Computed values

Compound, Space group, Theory, Result
Rb₄LaNp₃S₈, R-3m, r²SCAN+rVV10, in-plane (ab) hole effective mass 1.1 m_0; effective mass of holes in the c direction 19 m_0
K₃VO(CO₃)(O₂)₂, Cm, r²SCAN shifted to the HSE06 gap, RI at 589 nm (almost normal to the bc plane) 1.69; refractive index n along [010] at λ = 589 nm 1.70; n at 589 nm along the indicatrix axis 5° from the crystallographic c axis 1.73